Compound  Space group  Case  experiment  Functional  Result
Li3SbS3  R3c  -  -  r2SCAN+rVV10  density ρ 2.90 g/cm³; energy above the convex hull of competing phases 17 meV/atom; cohesive energy Ec 3.50 eV/atom
Ca6MgTl2  Immm  -  -  r2SCAN meta-GGA  density ρ 3.52 g/cm³; cohesive energy Ec 2.31 eV/atom
orthorhombic RbPbF3  Cmcm, no. 63  -  -  r2SCAN+rVV10  density ρ 5.90 g/cm³; energy above the convex hull of competing phases 53 meV/atom; cohesive energy Ec 4.00 eV/atom
cubic Ti2FeCo3Si2  Pn-3m, no. 224  -  -  r2SCAN meta-GGA  density ρ 6.91 g/cm³; energy above the convex hull of competing phases 25 meV/atom; cohesive energy Ec 5.31 eV/atom; Fermi-level density of states 0.30 per eV per atom
ZrCrB4  Cmmm  no spin  -  DFT (PBE)  density ρ 5.72 g/cm³; cohesive energy Ec 6.60 eV/atom; Fermi-level density of states 0.49 per eV per atom
monoclinic Li4VO4Cl  P21, no. 4  -  -  r2SCAN meta-GGA  density ρ 2.50 g/cm³; energy above the convex hull of competing phases 23 meV/atom; cohesive energy Ec 4.80 eV/atom
orthorhombic AgIn2VS4  Fddd, no. 70  spin polarization neglected  -  r2SCAN+rVV10  density ρ 4.32 g/cm³; cohesive energy Ec 3.78 eV/atom
hexagonal SbBr3Cl2  P63/mmc, no. 194  -  -  r2SCAN+D4  density ρ 3.40 g/cm³; energy above the convex hull of competing phases 31 meV/atom
monoclinic VRe5B3  P2, no. 3  spin polarization neglected  -  r2SCAN meta-GGA  density ρ 16.58 g/cm³; cohesive energy Ec 7.14 eV/atom; Fermi-level density of states 0.436 per eV per atom
KNiO2  C2/c  -  -  r2SCAN+U  density ρ 3.03 g/cm³
LiCr(CN2)2  C2/c  -  -  DFT (PBE)  density ρ 2.78 g/cm³; energy above the convex hull of competing phases 70 meV/atom; cohesive energy Ec 5.59 eV/atom
cubic Mn3Rh4Bi  Im-3m, no. 229  -  -  r2SCAN+rVV10  density ρ 10.80 g/cm³; energy above the convex hull of competing phases 29 meV/atom; cohesive energy Ec 4.87 eV/atom; Fermi-level density of states 0.19 per eV per atom
tetragonal BaOs2P2  I4/mmm, no. 139  -  -  r2SCAN+rVV10  density ρ 9.69 g/cm³; energy above the convex hull of competing phases -109 meV/atom; cohesive energy Ec 6.09 eV/atom; Fermi-level density of states 0.34 per eV per atom
α-Al4SiC4  -  -  density 3.03 g/cm³ (hexagonal)  r2SCAN meta-GGA  density ρ 3.03 g/cm³; energy above the convex hull of competing phases 51 meV/atom; cohesive energy Ec 5.69 eV/atom
Cr2O3  P6322  -  Cr2O3 (hexagonal, R-3c): density 5.2 g/cm³ (listed as specific gravity)  r2SCAN+U  density ρ 5.23 g/cm³; energy above the convex hull of competing phases 149 meV/atom
cubic ScTc  Pm-3m, no. 221  spin polarization neglected  -  r2SCAN meta-GGA  density ρ 7.03 g/cm³; cohesive energy Ec 5.17 eV/atom; Fermi-level density of states 1.37 per eV per atom
tetragonal LiAg2VS4  P-42m, no. 111  -  -  r2SCAN meta-GGA  density ρ 3.17 g/cm³; energy above the convex hull of competing phases -7 meV/atom; cohesive energy Ec 3.72 eV/atom
Ba2GeSe4  P21/m  -  -  r2SCAN meta-GGA  density ρ 4.98 g/cm³; cohesive energy Ec 4.18 eV/atom
monoclinic CsBr2F  P21/m, no. 11  -  -  r2SCAN+rVV10  density ρ 3.73 g/cm³; cohesive energy Ec 2.65 eV/atom
orthorhombic AgBaYTe3  Cmcm, no. 63  -  -  r2SCAN+rVV10  density ρ 6.19 g/cm³; energy above the convex hull of competing phases -32 meV/atom; cohesive energy Ec 4.37 eV/atom
trigonal Cd3In2S6  P3m1, no. 156  -  -  r2SCAN+rVV10  density ρ 4.73 g/cm³; energy above the convex hull of competing phases 82 meV/atom; cohesive energy Ec 3.25 eV/atom
rhombohedral LaBiSe3  R3m, no. 160  -  -  DFT (PBE)  density ρ 5.80 g/cm³; energy above the convex hull of competing phases 82 meV/atom; cohesive energy Ec 4.06 eV/atom
Fe3NiB2  Fmm2  -  -  r2SCAN meta-GGA  density ρ 7.62 g/cm³; energy above the convex hull of competing phases 21 meV/atom; cohesive energy Ec 5.41 eV/atom; Fermi-level density of states 0.36 per eV per atom
orthorhombic VReBr6  Pnnm, no. 58  -  -  r2SCAN+U+rVV10  density ρ 5.29 g/cm³; energy above the convex hull of competing phases 14 meV/atom